formula; symmetry; case; method; result
PdIn2SiSe6; P31; -; DFT (r2SCAN); "mass density 5.08 g/cc; energy above the lowest-energy combination of other phases 48 meV atom⁻¹; cohesive energy of the solid 3.41 eV atom⁻¹"
ZrAu2AsP; P4/nmm; -; r2SCAN+rVV10; "mass density 10.58 g/cc; energy above the lowest-energy combination of other phases 126 meV atom⁻¹; cohesive energy of the solid 4.55 eV atom⁻¹; density of states at the Fermi level 0.19 per eV per atom"
NbPTe3Se; P2, no. 3; -; r2SCAN+rVV10; "mass density 6.33 g/cc; energy above the lowest-energy combination of other phases 78 meV atom⁻¹; cohesive energy of the solid 3.79 eV atom⁻¹; density of states at the Fermi level 0.25 per eV per atom"
Pb2InGaTe5; Pna21, no. 33; -; r2SCAN+rVV10; "mass density 6.56 g/cc; energy above the lowest-energy combination of other phases 30 meV atom⁻¹; cohesive energy of the solid 3.13 eV atom⁻¹"
CuMgCdInSe4; I-4, no. 82; -; r2SCAN+rVV10; "mass density 5.10 g/cc; cohesive energy of the solid 3.39 eV atom⁻¹"
ordered Hf0.125Ti0.875; P-6m2, no. 187; -; DFT (r2SCAN); "mass density 5.94 g/cc; energy above the lowest-energy combination of other phases 40 meV atom⁻¹; cohesive energy of the solid 4.86 eV atom⁻¹; density of states at the Fermi level 0.82 per eV per atom"
SrZnGa2S5; R-3c, no. 167; -; DFT (r2SCAN); "mass density 3.67 g/cc; energy above the lowest-energy combination of other phases 296 meV atom⁻¹; cohesive energy of the solid 3.63 eV atom⁻¹"
Ba2In2SnN4; C2/m; -; DFT (r2SCAN); "mass density 5.58 g/cc; energy above the lowest-energy combination of other phases 92 meV atom⁻¹; cohesive energy of the solid 3.88 eV atom⁻¹; density of states at the Fermi level 0.29 per eV per atom"
AuBO2; P21/c, no. 14; -; DFT (r2SCAN); "mass density 7.61 g/cc; energy above the lowest-energy combination of other phases 88 meV atom⁻¹; cohesive energy of the solid 5.36 eV atom⁻¹"
Ca2OSe; Pmmm, no. 47; -; DFT (r2SCAN); "mass density 3.55 g/cc; energy above the lowest-energy combination of other phases 60 meV atom⁻¹; cohesive energy of the solid 5.09 eV atom⁻¹"
K7P3; R-3m, no. 166; -; r2SCAN+rVV10; "mass density 1.91 g/cc; energy above the lowest-energy combination of other phases 20 meV atom⁻¹; cohesive energy of the solid 2.11 eV atom⁻¹"
Cu2Cr3F21; P-1; -; r2SCAN+U+rVV10; "mass density 3.31 g/cc; energy above the lowest-energy combination of other phases 20 meV atom⁻¹"
TcAg2Zn; P4/nmm, no. 129; NSP calculation; DFT (r2SCAN); "mass density 10.03 g/cc; cohesive energy of the solid 3.40 eV atom⁻¹; density of states at the Fermi level 0.358 per eV per atom"
Ag2Ta2Se5; P21/m, no. 11; -; r2SCAN+rVV10; "mass density 8.05 g/cc; energy above the lowest-energy combination of other phases 19 meV atom⁻¹; cohesive energy of the solid 4.71 eV atom⁻¹"
Li5Cd2In2Bi5; C2/m, no. 12; -; r2SCAN+rVV10; "mass density 6.53 g/cc; energy above the lowest-energy combination of other phases 60 meV atom⁻¹; cohesive energy of the solid 2.32 eV atom⁻¹; density of states at the Fermi level 0.04 per eV per atom"
Ir3O5; Pmn21, no. 31; -; DFT (r2SCAN); "mass density 12.46 g/cc; energy above the lowest-energy combination of other phases 50 meV atom⁻¹; cohesive energy of the solid 5.29 eV atom⁻¹; density of states at the Fermi level 0.52 per eV per atom"
CuMnN; P4/mmm, no. 123; -; DFT (r2SCAN); "mass density 6.97 g/cc; energy above the lowest-energy combination of other phases 143 meV atom⁻¹; cohesive energy of the solid 4.22 eV atom⁻¹; density of states at the Fermi level 0.25 per eV per atom"
VWCr2; P-3m1; -; DFT (r2SCAN); "mass density 10.12 g/cc; energy above the lowest-energy combination of other phases 19 meV atom⁻¹; cohesive energy of the solid 4.93 eV atom⁻¹; density of states at the Fermi level 0.40 per eV per atom"
AuVCl6; P-1, no. 2; -; r2SCAN+U+rVV10; "mass density 3.79 g/cc; energy above the lowest-energy combination of other phases 16 meV atom⁻¹"
Ga3Se4; P2/c, no. 13; -; r2SCAN+rVV10; "mass density 4.91 g/cc; energy above the lowest-energy combination of other phases 29 meV atom⁻¹; cohesive energy of the solid 3.50 eV atom⁻¹"
Cr4MnAl2; I4/mmm, no. 139; -; DFT (r2SCAN); "mass density 5.58 g/cc; energy above the lowest-energy combination of other phases 64 meV atom⁻¹; cohesive energy of the solid 3.59 eV atom⁻¹; density of states at the Fermi level 0.42 per eV per atom"
Ca3Sc; P312; no spin; DFT (r2SCAN); "mass density 1.79 g/cc; cohesive energy of the solid 2.52 eV atom⁻¹; density of states at the Fermi level 1.399 per eV per atom"
Ca2Pt2O5; P21/c; -; DFT (r2SCAN); "mass density 8.13 g/cc; cohesive energy of the solid 5.14 eV atom⁻¹"
Ni4AlAs3; P-6m2, no. 187; -; DFT (r2SCAN); "mass density 7.25 g/cc; energy above the lowest-energy combination of other phases 68 meV atom⁻¹; cohesive energy of the solid 4.18 eV atom⁻¹; density of states at the Fermi level 0.60 per eV per atom"
Y2ZrN2S2; Pnma; -; r2SCAN+rVV10; "mass density 4.68 g/cc; energy above the lowest-energy combination of other phases 15 meV atom⁻¹; cohesive energy of the solid 6.52 eV atom⁻¹"
W3OsC2; P-6m2; -; DFT (r2SCAN); "mass density 17.70 g/cc; energy above the lowest-energy combination of other phases 60 meV atom⁻¹; cohesive energy of the solid 7.94 eV atom⁻¹; density of states at the Fermi level 0.31 per eV per atom"
TiMnCo4Ge2; P4/mmm, no. 123; -; DFT (r2SCAN); "mass density 8.46 g/cc; energy above the lowest-energy combination of other phases 4 meV atom⁻¹; cohesive energy of the solid 4.71 eV atom⁻¹; density of states at the Fermi level 0.27 per eV per atom"
Rb2BeO2; I4/mmm; -; DFT (r2SCAN); "mass density 3.38 g/cc; cohesive energy of the solid 4.06 eV atom⁻¹"
Sc7Si3; Pnma, no. 62; -; DFT (r2SCAN); "mass density 3.14 g/cc; energy above the lowest-energy combination of other phases 59 meV atom⁻¹; cohesive energy of the solid 4.81 eV atom⁻¹; density of states at the Fermi level 0.60 per eV per atom"
ScNi4P2; P42/mnm, no. 136; -; DFT (r2SCAN); "mass density 6.76 g/cc; energy above the lowest-energy combination of other phases -34 meV atom⁻¹; cohesive energy of the solid 5.05 eV atom⁻¹; density of states at the Fermi level 0.67 per eV per atom"
ScMoN2; P-4m2, no. 115; -; DFT (r2SCAN); "mass density 6.60 g/cc; energy above the lowest-energy combination of other phases 15 meV atom⁻¹; cohesive energy of the solid 6.16 eV atom⁻¹"
orthorhombic perovskite NaVF3; -; -; r2SCAN+U; "mass density 3.57 g/cc; energy above the lowest-energy combination of other phases -11 meV atom⁻¹"